ordered InP$_{0.5}$As$_{0.5}$ (Pm) by BLYP (remark: doubtful: it includes the strain energy of another functional's geometry) => energy relative to the Pm order with 44% unlike pairs -0.672 meV/atom